Calculated properties

formula	system	theory	remark	ΔEf(min) + ΔEm(long-range) for charge state +2 [eV]
O vacancy in low-density a-InGaZnO4 (density 4.75 g/cm³)	168-atom sample no. 1, Fermi level at the conduction band minimum, against ½O2	r2SCAN meta-GGA	a learned potential made the glass; not checked against measurements	4.01